First-principles data

[r2SCAN meta-GGA] V_O–2F complex near the Al2O3/Al0.25Ga0.75N(0001) interface, Al2O3/Al0.25Ga0.75N interface #1 (Ga-polar, (0001)), 0.8 Å on the amorphous Al2O3 side (remark: one site in one model; not checked against measurements): binding energy (positive if bound) relative to 2 separate atoms of interstitial F 5.2 Å into the amorphous Al2O3 (Fermi level at the CBM of Al0.25Ga0.75N) = -0.43 eV